First-principles data

ordered GaP0.5Sb0.5 [P-4m2], +3% biaxial strain parallel to (001) | r²SCAN | strain-induced change in total energy 14.39 meV per atom | average in-plane normal stress (+ tensile, − compressive) 3.093 GPa
MnNiSe2 [R-3m] | r²SCAN (remark: doubtful: it includes the strain energy of another functional's geometry) | heat of formation -0.43 eV per atom
TaPtAl2 [I4/mmm] | DFT-LDA | DOS within ~0.2 eV of E_F 0.574 states/eV per atom | Fermi velocity averaged over the Fermi surface 3.563 10⁵ m/s
Al4Te2SeS [P3m1], under 8 GPa | DFT-LDA | lowest zone-centre optic mode frequency (negative when imaginary) 39.98 cm-1